First-principles data

When TlYSiS4 (P212121) is calculated with r2SCAN+rVV10, the E_form is -1.37 eV per atom.
We ran r2SCAN on BInNiRh2 (P4/mmm) and found that its E_form is -0.40 eV per atom.
We ran r2SCAN+rVV10 on Ag4CuCl5 (R3m) and found that its E_form is -0.58 eV per atom.
We ran r2SCAN on HgNi2S3 (P-3m1) and found that its E_form is -0.40 eV per atom.
When AsS4Sc6 (Cmcm) is calculated with r2SCAN, the E_form is -1.83 eV per atom.
We ran r2SCAN on Ag8Ca3Mg (R3m) and found that its E_form is -0.22 eV per atom.
We ran r2SCAN on AlBa12Cu6 (Im-3) and found that its E_form is 0.01 eV per atom.
When MgRh2Cu (C2/m) is calculated with r2SCAN, the E_form is -0.16 eV per atom.
We ran r2SCAN on K2O7Si2Zr (P21/c) and found that its E_form is -3.05 eV per atom.
When Bi7IrBr12 (R-3m) is calculated with r2SCAN+rVV10, the E_form is -0.66 eV per atom.
We ran r2SCAN on LaCuZn2Ga (Imm2) and found that its E_form is -0.41 eV per atom.
When Al4La3Pd4 (I-43m) is calculated with r2SCAN, the E_form is -0.79 eV per atom.
We ran r2SCAN+rVV10 on AgInSeTe (R3m) and found that its E_form is -0.31 eV per atom.
We ran r2SCAN on La2RhSi2 (C2/m) and found that its E_form is -0.90 eV per atom.
When CrN3Ra2 (P-1) is calculated with r2SCAN, the E_form is -0.90 eV per atom.
We ran r2SCAN on AgAuCa4N (Cmcm) and found that its E_form is -0.66 eV per atom.
When Ag2F7FeZn (Imma) is calculated with r2SCAN+U, the E_form is -2.11 eV per atom.
We ran r2SCAN on Ga2MgRh3 (P6/mmm) and found that its E_form is -0.39 eV per atom.
We ran r2SCAN on Ag3Cl3F2 (Cm) and found that its E_form is -0.82 eV per atom.
We ran r2SCAN+rVV10 on C13H17ClN2O3S (P-1) and found that its E_form is -0.24 eV per atom.
When Al3Ga2Zn3 (Cmcm) is calculated with r2SCAN, the E_form is 0.10 eV per atom.
We ran r2SCAN on NiRhPdSn (I-4m2) and found that its E_form is -0.29 eV per atom.
We ran r2SCAN+rVV10 on Y6NiTe5 (C2/m) and found that its E_form is -1.42 eV per atom.
We ran r2SCAN on AgF6LiSi (P-31c) and found that its E_form is -2.92 eV per atom.